Q: What does rev-vdW-DF2//r²SCAN+rVV10 give for the reaction O-H* + ZnEt2 → O-ZnEt* + C2H6 (first ligand exchange) on β-Ga2O3(010) with a hydroxyl coverage of 5.8 terminal plus 5.8 bridging OH per nm² (1.37 nm² cell) (remark: r2SCAN+rVV10 missed its lab check on barriers)?
A: The activation barrier (from the adsorbed state) is 0.40 eV, the transition-state energy (relative to the separated reactants) is -0.33 eV, the reverse barrier (from the adsorbed products) is 1.77 eV and the overall barrier (largest rise from any state to a later one, desorption included) is 0.40 eV.